Computed values

When Ar on Al's site in RuAl [Pm-3m] is calculated with RPBE (remark: not checked against measurements), the formation energy relative to the most stable Ar site in the extreme Ru-rich limit, where a native defect has zero formation energy is 0.61 eV, the formation energy relative to the most stable Ar site in the extreme Al-rich limit, where a native defect has zero formation energy is 2.69 eV and the ΔE_f relative to the most stable Ar site (midpoint chemical potentials) is 1.65 eV.